Simulation summary

WP2 in Cmc21, (100) surface, 9.5 Å film
functional: PET-OMAD-S (machine-learned potential)
surface energy γ: 2.44 J m⁻²

Sn6S2SeTe3 in C2/m, (010) surface, 6.4 Å film
functional: LAK
remark: doubtful: it includes the strain energy of another functional's geometry
surface energy γ: 0.33 J m⁻²

orthorhombic VNbSi in Pnma, no. 62, (001) face, t_film = 15.7 Å
functional: HSE06
remark: doubtful: it includes the strain energy of another functional's geometry
surface energy γ: 3.09 J m⁻²

U2Ir2Sn in P4/mbm, (100) surface, 3.8 Å film
functional: PBEsol+SOC
surface energy γ: 1.95 J m⁻²